First-principles data

Within r2SCAN, an extra B atom in amorphous Ti60Ni40 (mean over cells) (remark: not checked against measurements; a site's energy may be too low, if the glass itself settled; a most stable site has a host atom moved to another place, and a lower one may have been missed; the chain of hops may not join up in DFT; a learned potential made the glass) is found to have a ΔZPE of the diffusion activation energy of -0.01 eV.